Q: What does DFT (r2SCAN) give for ZrTaNb₂ (space group P4/mmm)?
A: The interband contribution to ε2 at 3 eV is 16 and the interband contribution to ε2 at 5 eV is 16.

Task: estimate the DFT (r2SCAN) result for ScMg₂Pt (space group F4̄3m).
Answer: σ_abs/V for a small spherical nanoparticle in water at λ = 400–700 nm 17 μm²/μm³ and σ_abs/V for a small spherical nanoparticle in water at λ = 700–1350 nm 7.0 μm²/μm³